Simulation summary

[rev-vdW-DF2] trigonal TaW₂SnSe₃S₅ (No. 156), +2.4% (0001) biaxial strain, out-of-plane dimension fixed (remark: doubtful: the result may owe much to the strain of another method's geometry): density of states N(E) averaged over approximately EF ± 0.4 eV = 0.319 states/eV per atom